Computed values

Formula; Symmetry; System; Method; Result; expt.
hexagonal LaAs; P6₃/mmc; started as NiAs type; PBE+D3; formation energy -1.38 eV/atom; LaAs (NaCl structure, Fm-3m): formation enthalpy = -73 kcal/mol, or -1.58 eV/atom
Sc3Y2N5; R-3m; on the lattice of Sc3In2N5; PBE; density of states within about 0.2 eV of the Fermi level 0.024 states/eV per atom; -